CMg2Na2S (P4mm), -0.75% isotropic strain within the (001) plane by PBEsol -> energy difference ΔE with respect to the unstrained lattice 0.625 meV atom⁻¹, half-trace of the in-plane stress tensor (compression negative) -0.723 GPa